DFT results

## HgBi2Po2Te2 (R-3m)
optB88-vdW results
net moment: 0.00 μB/atom

## BaZnGeF (P4/nmm)
r2SCAN+rVV10 results
net moment: 0.00 μB/atom

## rhombohedral Li$_3$NiSi (R3m, No. 160)
PBEsol results
net moment: 0.00 μB/atom

## AsPO4 (P21)
HSE06 results
net moment: 0.00 μB/atom

## tetragonal LiLuO$_2$ (I4$_1$/amd, No. 141)
PBE results
net moment: 0.00 μB/atom

## hexagonal lanthanum chloride
r2SCAN+rVV10 results
net moment: 0.00 μB/atom

## GaSeBr (Pca21)
HSE06+D3 results
net moment: 0.00 μB/atom

## tetragonal Rb$_2$TlSbI$_6$ (I4/m, No. 87)
r2SCAN+rVV10 results
net moment: 0.00 μB/atom

## tetragonal YbTe$_2$ (P4/nmm, No. 129)
r2SCAN+rVV10 results
remark: the magnetic order is undecided
net moment: 0.00 μB/atom

## Rb2ThBr6 (P21/c)
r2SCAN+rVV10 results
net moment: 0.00 μB/atom

## rhombohedral BiTa$_2$TeSe$_3$ (R3m, No. 160)
r2SCAN+rVV10 results
net moment: 0.00 μB/atom

## trigonal ScAlMoO$_6$ (P321, No. 150)
r2SCAN+U results
net moment: 0.00 μB/atom

## cubic OsReO$_6$ (Fm-3m, No. 225)
r2SCAN results
net moment: 0.00 μB/atom

## orthorhombic RbYMo$_2$O$_8$ (Pbcn, No. 60)
r2SCAN results
net moment: 0.00 μB/atom

## Li2IrAl (F-43m)
r2SCAN results
net moment: 0.00 μB/atom

## Nd2Ni3As4 (C222)
r2SCAN results
remark: 4f moments left out
net moment: 0.00 μB/atom